First-principles data

bare Co(0001), ordered monolayer of the thiol C8H18S (R-SH → RS* + ½ H2, R = octyl), 3.81 molecules per nm², 1 per cell
functional: r2SCAN+rVV10 on rev-vdW-DF2 geometries
remark: this kind of calculation missed its lab check; such changes were mostly too negative
change in work function on coating: -2.02 eV

clean Mo(110), ordered monolayer of the phosphonic acid C12H24F3O3P (R-PO(OH)2 → RPO3H* + ½ H2, R = 12,12,12-trifluorododecyl), grafting density 4.77 molecules/nm², 1 per simulation cell
functional: optB88-vdW on rev-vdW-DF2 geometries
remark: this kind of calculation missed its lab check; such changes were mostly too negative; noisy by about 0.05 eV
change in work function on coating: -1.16 eV